Simulation summary

orthorhombic Ta₅Au (space group Cmmm, no. 65) / DFT (r2SCAN) / nearest neighbours (Ta–Ta) 2.82 Å / nearest neighbours (Ta–Au) 2.83 Å
triclinic Hf₂ON₂ (space group P1, no. 1) / r2SCAN shifted to the HSE06 gap / onset of direct absorption at 1 per μm 3.81 eV / calculated onset above band gap 0.64 eV / onset of direct absorption at 10 per μm 4.17 eV / direct absorption at 589 nm 0.00 per μm / efficiency of an ideal solar cell 0.5 μm thick by direct absorption 0.8 %
orthorhombic Gd₃O₄Cl (space group Cmcm, no. 63) / r2SCAN shifted to the HSE06 gap / onset of direct absorption at 1 per μm 5.80 eV / calculated onset above band gap 0.37 eV / onset of direct absorption at 10 per μm 6.09 eV / direct absorption at 589 nm 0.00 per μm / efficiency of an ideal solar cell 0.5 μm thick by direct absorption 0.0 %
orthorhombic Mg₈Pd₂Pt (space group Immm, no. 71) / DFT (r2SCAN) / colour CIELAB (L*) 84 / colour CIELAB (a*) 10 / colour CIELAB (b*) 5 / colour CIELAB (C*) 11
monoclinic Ca₂CoSbO₆ (space group P2₁/m, no. 11) / r2SCAN+U / bulk over shear modulus 1.94 / longitudinal sound speed 7.35 km/s / transverse sound speed 4.06 km/s / mean sound speed 4.52 km/s / Debye temperature 595 K / minimum lattice thermal conductivity 1.7 W/(m K)
tetragonal BaAu₈Zn₄ (space group I4/mmm, no. 139) / DFT (r2SCAN) / interband ε2 (3 eV) 5.0 / interband ε2 (5 eV) 5.2
Cs3Ta2AsS11 (space group P21/c) / r2SCAN+rVV10 / electron mass (at 4° from the normal to the bc plane) 2.4 m_e / electron mass (at 4° from c) 6.5 m_e / electron mass (along b) 10 m_e
rhombohedral K₂SnTeO₆ (space group R3, no. 146) / DFT (r2SCAN) / electrons per atom (filled shells, Te 5s) 0.7 / band centre from the valence band top (filled shells, Te 5s) -8.78 eV / electrons per atom (filled shells, Te 5p) 1.3 / band centre from the valence band top (filled shells, Te 5p) -4.47 eV / electrons per atom (filled shells, O 2p) 5.1 / band centre from the valence band top (filled shells, O 2p) -1.69 eV
tetragonal Mg₂Au₃Zn (space group P4/mmm, no. 123) / DFT (r2SCAN) / states at the Fermi level 0.25 per eV per atom
tetragonal CaNiRhGe₂ (space group I-4m2, no. 119) / DFT (r2SCAN) / colour CIELAB (L*) 71 / colour CIELAB (a*) 8 / colour CIELAB (b*) -1 / colour CIELAB (C*) 8
cubic Mn₂PdS₄ (space group Fd-3m, no. 227) / DFT (r2SCAN) / log moment slope with log volume 1.34 / hydrostatic bulk modulus 82.1 GPa
orthorhombic Ir₂CuZn₃ (space group Cmmm, no. 65) / DFT (r2SCAN) / states at the Fermi level per eV per atom of its element (Ir 5d) 0.23 / states at the Fermi level per eV per atom of its element (Cu 3d) 0.034 / states at the Fermi level per eV per atom of its element (Zn 3d) 0.010
tetragonal Ba₂Au₃Sn₄Sb (space group P-4m2, no. 115), tin-119 Mössbauer spectra / DFT (r2SCAN) / mean isomer shift against CaSnO3 or SnO2 2.20 mm/s
C4H5EuN2O7S (space group P21/c) / r2SCAN+rVV10 / electrons per atom (filled shells, Eu 5d) 1.2 / band centre from the Fermi level (filled shells, Eu 5d) -4.35 eV / electrons per atom (filled shells, Eu 4f) 6.2 / band centre from the Fermi level (filled shells, Eu 4f) -1.38 eV / electrons per atom (filled shells, C 2p) 2.4 / band centre from the Fermi level (filled shells, C 2p) -5.46 eV
rhombohedral Na₄Bi₃MnS₈ (space group R-3m, no. 166) / DFT (r2SCAN) / site moments (Mn) 3.99 μB
cubic Sr₄GeAs₄ (space group P-43n, no. 218) / r2SCAN+rVV10 / mean Bader basin volume (Sr) 20.5 Å³ / mean Bader basin volume (Ge) 17.0 Å³ / mean Bader basin volume (As) 40.5 Å³